Computed values

1. Si44O66 model of amorphous SiOₓ with x = 1.5, reaction Si-O + HCl → Si-Cl + H-O of one molecule with one Si-O bond, at one 1.63 Å bond picked for a low product, with the attacked Si bonded to 4 O, and the leaving O to 2 Si at an angle of 153° to the bond, in the product: r²SCAN+rVV10 (remark: the glass is a bond-switching model) distance from the attacked Si to the leaving O 2.76 Å, distance from the attacked Si to the molecule's Cl 2.06 Å, distance from the molecule's Cl to the transferred H 3.76 Å, distance from the leaving O to the transferred H 0.98 Å
2. the reaction SiH4* → SiH3* + H* on Rh(111) precovered with 11.9 F per nm², 1.01 nm² cell: rev-vdW-DF2 (remark: not checked against measurements; it may split as it lands; an adsorbed state may be short-lived) reaction energy (each species adsorbed separately) 0.57 eV
3. Al7BN8 [Cm, No. 8], Sc_Al center, an ordered alloy, on the 4b site with 4 N neighbours at a mean 1.90 Å: r²SCAN with HSE06 band edges (remark: less sure for a partly filled d or f shell; a charge may not be stable; the carriers may be the host's own; the host's gap may be too narrow) transition level above valence band (-1/-2) 4.88 eV, transition level below conduction band (-1/-2) 0.21 eV
4. pristine aluminum (111) substrate, surface Al atom (bonded to 8 Al, and to 2 O of the adsorbate; 0.2 Å above the adsorbate-free surface's top heavy atom) beside reacted dicobalt hexacarbonyl tert-butylacetylene (rearranged), coverage 0.91 per nm²: r²SCAN on r²SCAN+rVV10 geometries (remark: other products may be lower) Bader charge of Al (ground state) 1.03 e, Bader charge of Al (with the core hole, counting its charge) 0.15 e
5. F-substituted anatase TiO2(001), with 7.0 O/nm² of the initially bare surface replaced by 2 F per O, removal of one surface atom as TiF4(g), 1.28 nm² cell: RPBE//r²SCAN+rVV10 (remark: not checked against measurements; an upper bound; the starting surface has a lower form) removal energy (at the easiest site found, with any ligands taken from the surface) 0.96 eV
6. 2 ML of pseudomorphic Cu on Mo(110): r²SCAN+rVV10 (remark: the added element's arrangement is assumed) d-band centre of top-layer Cu relative to the Fermi level -2.27 eV
7. splitting of the silicon model compound SiH(SiH3)2-SiH3 at the Si-Si bond by HF in water, 2 further explicit waters, etchant at 1 mol/L, direct path with no adduct: LC-ωPBE-D3(BJ)/SMD//B3LYP-D4 (remark: this method missed its lab check) Gibbs energy barrier at 25 °C (largest rise from the reactants or any minimum reached first) 148.5 kJ/mol, log10 of the Eyring rate per bond in s⁻¹ (25 °C, 1 mol/L of etchant) -13.2
8. cubic Y2O3 [Ia-3], Zr on Y's site, on the Y site with 6 O neighbours at a mean 2.28 Å, net spin 0 μB at charge +1 and 1 μB at charge 0, in a metastable form at charge +1: DFT-HSE06 (remark: such values missed their lab check) relaxation energy (charge +1, from the geometry of charge 0) 1.26 eV, Huang Rhys factor (charge +1, from the geometry of charge 0) 30, effective phonon energy (charge +1, along the +1/0 configuration coordinate) 38 meV, effective phonon energy (charge 0, along the +1/0 configuration coordinate) 36 meV
9. polar orthorhombic (Pca21) ZrO2 with Be on 3.12% of the cation sites and compensating vacancies on 1.56% of the O sites, (111) film at 0% biaxial strain, one quasi-random Zr31BeO63 cell, uniform polarization reversal through the tetragonal structure: DFT (LDA) (remark: not checked against measurements) switching barrier 19.1 meV per formula unit, energy of the reversed state relative to the start, with the dopants left in place 3.7 meV per formula unit, spontaneous polarization (half the charge switched along c) 51.5 μC/cm²
10. zinc-blende InP [F-43m], Ru on In's site, net spin 0 μB at charge +1 and 1 μB at charge 0: DFT-HSE06 (remark: from an extrapolated curve; such barriers missed their lab check, and real ones can be far lower) classical capture barrier from the configuration-coordinate curves (electron capture at charge +1) 0.13 eV
11. cleavage of the Ge-H bond in GeH2(GeH3)-H (Ge cluster model) by aqueous NH2O⁻, 3 further explicit waters, etchant at 1 mol/L, associative path: ωB97M-V/C-PCM//B3LYP-D4 (remark: this method missed its lab check; no saddle was found, so a constrained structure stands in for it) Gibbs energy of the second transition state relative to the separated reactants (Ge-H breaks, 25 °C) 108.3 kJ/mol
12. gas-phase dissociative ionization e⁻ + ZnEt2(OH2) → ZnEt2 + H2O⁺ + 2 e⁻: CCSD(T)//ωB97X-D3(BJ) (remark: not checked against measurements) thermochemical threshold energy at 0 K 12.78 eV
13. amorphous indium-zinc oxide (5:1 In:Zn), Zn atom (bonded to 4 O; 2.34 Å from the defect) at interstitial H (charge +1; as a hydroxyl; nearest metals Zn at 2.3 Å, Zn at 2.3 Å, In at 2.5 Å, In at 2.6 Å and In at 2.7 Å): LAK on r²SCAN geometries (remark: such values missed their lab check; a learned potential made the glass) quadrupole coupling C_Q of ⁶⁷Zn 17.3 MHz
14. amorphous In-Ga-Zn oxide (In:Ga:Zn = 1:4:1), H atom (of a hydroxyl; nearest O at 0.965 and 2.16 Å; its O has In at 2.08 Å (which has 5 O), Ga at 2.13 Å (5 O), In at 2.36 Å (6 O)) at interstitial H (charge -1; as a hydroxyl; nearest metals Ga at 2.5 Å, Ga at 2.7 Å, In at 2.7 Å, In at 2.7 Å and Zn at 2.8 Å): HSE06 on r²SCAN geometries (remark: such values missed their lab check, which had only other elements; a learned potential made the glass; metals trap two of the electrons, and in HSE06 such forms are almost never as stable as charge +1; includes a lasting rearrangement of the glass) quadrupole coupling C_Q of ²H 0.298 MHz, field-gradient asymmetry η 0.03
15. α-quartz SiO2(10-10) with 7.6 vicinal silanols per nm², after adsorbing 1.5 HF per nm², reaction HF(g) → HF(surface, split or whole), 1.31 nm² cell: RPA@PBEsol//r²SCAN+rVV10 (remark: not checked against measurements) mean reaction energy (from zero up to this coverage) -0.70 eV
16. amorphous indium-gallium oxide (1:5 In:Ga), O atom (bonded to 1 In and 2 Ga at 1.98 to 2.08 Å), defect-free, quenched sample 7: LAK on r²SCAN geometries (remark: such values missed their lab check; a learned potential made the glass) quadrupole coupling C_Q of ¹⁷O -3.87 MHz
17. Ga vacancy near the Al2O3/As-terminated In0.5Ga0.5As(001) interface, 2.4 Å into the In0.5Ga0.5As from interface 1, the upper As-terminated (001) face of In0.5Ga0.5As against Al2O3, at a site bonded to 4 As: DFT-HSE06 (remark: one site in one model) net spin moment (charge state -3) 0.00 μB, shortest distance across the vacancy, As-As (charge state -3) 2.45 Å
18. amorphous indium-gallium oxide (3:1 In:Ga), O atom (bonded to 4 In; 3.78 Å from the defect) at an O vacancy (charge 0; the missing O was bonded to 3 In; nearest metals In at 1.6 Å, In at 1.8 Å, In at 2.3 Å, Ga at 3.6 Å and In at 3.8 Å): HSE06 on r²SCAN geometries (remark: such values missed their lab check; a learned potential made the glass) quadrupole coupling C_Q of ¹⁷O 2.50 MHz
19. SiI3OCH3* → CH3O* + SiI3* on the Si-terminated ZrSi2(021) surface (c < a < b): rev-vdW-DF2 (remark: not checked against measurements) reaction energy (each species adsorbed separately) -1.45 eV
20. solid Al2(C8H18As)2(Et)4 (C8H18As has SMILES CC(C)(C)[As-]C(C)(C)C), molecular crystal, space group P2/c, 2 formula units per primitive cell, hypothetical packing copied from the In analogue: rev-vdW-DF2 mean Al-C bond length 2.006 Å, mean Al-As bond length 2.588 Å, shortest intermolecular C-H contact 2.75 Å, shortest intermolecular H-H contact 2.36 Å, shortest intermolecular C-C contact 3.62 Å
21. 2H-MoTe2 (P63/mmc) with Os on 4.17% of the Mo sites (5.4×10²⁰ cm⁻³), bulk layered crystal, periodic array of neutral dopants, at the undoped r2SCAN+rVV10 lattice, site symmetry mm2, no spin-orbit coupling: HSE06 on r²SCAN+rVV10 geometries (remark: not checked against measurements) energy of the conduction valley at K relative to the band edge (undoped host) 0.176 eV, change on doping in the energy of the conduction valley at K relative to the band edge -0.026 eV, depth of the valence valley at K below the valence band edge (undoped host) 0.052 eV, change on doping in the depth of the valence valley at K below the valence band edge -0.001 eV
22. AlCl* + H* → Al* + HCl* on the Al-terminated Ni2Al3(10-11) surface: optB88-vdW//rev-vdW-DF2 (remark: this method puts whole depositions too far uphill) reaction energy (each species adsorbed separately) 2.00 eV
23. NiSi2 [Fm-3m, No. 225], Ca_Si center: DFT-r2SCAN Bader charge of Ca 1.19 e, magnetic moment of Ca 0 μB, relaxation volume 13.0 Å³, shortest Ca-Ni distance 2.52 Å, shortest Ca-Si distance 2.78 Å
24. near-interface C_O plus H in an a-Al2O3/a-InGaZn4O7 stack, 6.6 Å into the amorphous InGaZn4O7 from interface 1: DFT-r2SCAN (remark: one site in one model; a metastable level in HSE06; the glass itself may hold the carrier; includes a wider rearrangement of the stack; the same calculation in HSE06 missed its lab check) transition level above valence band of amorphous InGaZn4O7 (+4/+3) 0.38 eV